Calculated properties

We ran DFT (r2SCAN) on the (001) WAl3 surface (#12) and found that its work function is 4.69 eV.